Simulation summary

We ran r2SCAN on Rh<sub>5</sub>Ge<sub>7</sub> (I4mm) and found that its density of states within about 0.4 eV of the Fermi level is 0.396 states/eV per atom.
When Co<sub>5</sub>NiSe<sub>8</sub> (I-4m2) is calculated with N12, the density of states within about 0.4 eV of the Fermi level is 0.651 states/eV per atom.